DFT results

Formula	Case	Method	Remark	Result
reaction MoH2Cp2* → MoH2(cyclo[CCHCHCHCH])(Cp)* + H* on Mo(111)	-	harmonic transition-state theory on r²SCAN+rVV10//rev-vdW-DF2	the same calculation in rev-vdW-DF2 missed its lab check on barriers; it probably has a faster way to split; only an estimate, as no saddle converged; further bonds break past the saddle	log10 γ at 300 °C, γ = reaction probability per gas-surface collision 0.0
elementary step CH3CH(CH3)OH* ⟶ CH3C(CH3)OH* + H* on a Rh(111) surface precovered with hexafluoroacetylacetonate at 1.3 nm⁻²	1.57 nm² cell, hfac: hexafluoroacetylacetonate	harmonic transition-state theory on rev-vdW-DF2	this method missed its lab check on clean surfaces' barriers; any barrier to entering the layer is left out; may be too fast, as any rise to the separated fragments isn't counted	log₁₀ of the reaction probability per gas-surface collision at 300 °C, without blocking by the layer -0.6
reaction Ru(EtCp)2* → Ru(EtCp)* + (EtCp)* on Ru(0001) precovered with 7.5 CO per nm²	periodic surface cell of 1.59 square nanometres	harmonic transition-state theory on optB88-vdW//rev-vdW-DF2	the same calculation in rev-vdW-DF2 missed its lab check on clean surfaces' barriers; any barrier to entering the layer is left out; DFT didn't follow the whole path; may be too fast, as any rise to the separated fragments isn't counted	log₁₀ of the reaction probability per gas-surface collision at 300 °C, without blocking by the layer -0.9
dissociation of adsorbed O2 into 2 O adatoms on Ir(111) at a Cp coverage of 1.2 nm⁻²	periodic surface cell of 1.61 square nanometres	harmonic transition-state theory on RPBE//rev-vdW-DF2	any barrier to entering the layer is left out	log₁₀ of the reaction probability per gas-surface collision at 300 °C, without blocking by the layer 0.0